Simulation summary

When gaseous Sn(NH2) (name: amidotin) is calculated with ωB97M-V//ωB97X-D3(BJ), the Sn 5p AO contribution to the ionized MO (vertical ionization) is 96 % and the r_rms of the orbital vacated on vertical ionisation is 1.9 angstrom.